Compound  Symmetry  System  Theory  ΔHf [eV/atom]
Al2Mo3O12  Pbcn  -  r2SCAN  -2.46
GeTe0.25Se0.75  Pnma, No. 62  random-alloy phase  r2SCAN+rVV10  -0.15
Mn0.25Ta0.75B2  P6/mmm, No. 191  random-alloy phase  r2SCAN  -0.61
TiMgRh  I4/mmm, No. 139  random-alloy phase  r2SCAN  -0.45
monoclinic LaCuS2  P2_1/c, No. 14  -  r2SCAN  -1.69
monoclinic La2NI2Br  C2/m, No. 12  -  r2SCAN+rVV10  -1.94
Mg0.886Cd0.114Se  P6_3mc, No. 186  random-alloy phase  r2SCAN+rVV10  -1.37
Ta5Si1.5Ge1.5  I4/mcm  random alloy  r2SCAN  -0.54
rhombohedral MnPdTe2  R3m, No. 160  -  r2SCAN+rVV10  -0.37
hexagonal La2Al2I  P6_3/mmc, No. 194  -  r2SCAN+rVV10  -0.93
lithiowodginite (LiTa3O8)  -  -  r2SCAN  -3.04
CoNiAs6  C2/m  -  r2SCAN  -0.23
CuPt2S4  P2/m  -  r2SCAN  -0.44
La3Ir0.375Nb0.625O7  Cmcm  random alloy  r2SCAN  -3.31
SrMn7O12  Im-3  -  r2SCAN  -2.23
dehydroxylated pyrophyllite (Al2Si4O11)  -  -  r2SCAN+rVV10  -3.10